Computed values

r2SCAN ΔSCF run on amorphous Ga₂O₃ (a-Ga₂O₃), Ga atom (with a share of the trapped electrons; neighbours O at 1.88 and 1.99 Å; H at 1.58 Å; nearest metal Ga at 2.40 Å; 1.0 Å from the defect) at an O vacancy with one H 2.3 Å away (charge -1; as H on metal; the missing O was bonded to 3 Ga; the metals nearest to the vacant site are Ga at 1.0 Å, Ga at 1.7 Å, Ga at 3.0 Å, Ga at 3.5 Å and Ga at 3.6 Å) (remark: not checked against measurements; a learned potential made the glass; metals trap two of the electrons; includes a lasting rearrangement of the glass; without the cell's charged background, about 0.2 eV higher per unit of positive charge) finished: ΔBE(Ga 2p) relative to the Ga mean in the defect-free film = -0.36 eV